Task: estimate the a collision-limit estimate on PBE0-D3(BJ) result for the gas-phase reaction ReCp(C2H4)(CO)2 → ReCp(CO)2 + C2H4 (remark: not checked against measurements).
Answer: log10 of an upper bound on the high-pressure rate constant in s⁻¹ at 200 °C -6.3, log10 of an upper bound on the high-pressure rate constant in s⁻¹ at 300 °C -1.9 and log10 of an upper bound on the high-pressure rate constant in s⁻¹ at 400 °C 1.1

Task: estimate the r2SCAN-D4//PBE0-D3(BJ) result for the gas-phase reaction Fe(C2Me2)(CO)4 → Fe(CO)4 + butyne (C2Me2: 2-butyne, butyne: 2-butyne) (remark: this method missed its lab check; a ground state's spin is unsure).
Answer: bond dissociation enthalpy, ΔH_298 122.6 kJ mol⁻¹

Task: estimate the RPBE//PBE0-D3(BJ) result for the gas-phase reaction Al(CH3)Br2 → AlBr + CH3Br (remark: not checked against measurements).
Answer: heat of reaction, ΔH, at 298 K 248.7 kJ mol⁻¹

Task: estimate the r2SCAN+rVV10 result for the reaction Mg* + 2 Cl* + 2 THF(g) → Mg vacancy + MgCl2(THF)2(g) at a top Mg atom (originally bonded to 5 Cl) on (10-14) surface of MgCl2 (A = 1.56 nm² per surface cell) (remark: not checked against measurements).
Answer: energy of the overall reaction per atom removed 0.88 eV

Task: estimate the HSE06 on r2SCAN geometries result for a Ga atom (bonded to 4 O; 3.68 Å from the defect) at an O vacancy holding one H (charge +1; as H on metal; the missing O was bonded to 2 In, 1 Ga and 1 Zn; nearest metals Ga at 1.6 Å, Zn at 2.0 Å, In at 2.2 Å, In at 2.6 Å and Zn at 3.3 Å) in amorphous InGaZnO4 (cooled at 3 K/ps) (remark: such values missed their lab check; a learned potential made the glass).
Answer: nuclear quadrupole coupling constant C_Q of ⁷¹Ga -18.9 MHz

Q: What does rev-vdW-DF2 give for gaseous Al(C14H26N3)(Et)2 (C14H26N3 has SMILES CC(C)(C)NCc1ccc(CNC(C)(C)C)[n-]1) (from the crystal with space group P21/c, 4 formula units per primitive cell)?
A: The dipole moment is 1.83 D, the d_avg(Al–N) is 2.140 Å and the d_avg(Al–C) is 1.994 Å.

Task: estimate the LAK on r2SCAN geometries result for B-doped Ge (Fd-3m, 3.4×10²⁰ cm⁻³, 0.781 at.% substitutional B) (neutral dopants on a regular lattice, r2SCAN cell of the dopant-free crystal, SOC off, L valley used for the CBM) (remark: not checked against measurements).
Answer: carrier group velocity at the Fermi surface divided by that of the pristine host band, corrected for the array's zone folding 0.99, spectral weight of the unfolded band at the Fermi surface 99 %, boron admixture in the band at the Fermi energy 0.7 % and site-projected band weight at the Fermi surface (replaced atom, before doping) 0.8 %

Task: estimate the r2SCAN ΔSCF on r2SCAN+rVV10 geometries result for a C atom (in C2H5; bonded to 2 H and C, and to 2 Ru of the surface) of reacted RuCpEt(CO)2 (split into C7H5O2Ru (on Ru) and C2H5 (on Ru)) on Ru(0001), with a quarter layer of O in hcp hollows (2×2) (coverage 0.99 per nm²) (remark: its lab check passed, but had no case like this; other products may be lower).
Answer: C 1s BE (vs. EF, one-point calibration to experiment) 283.68 eV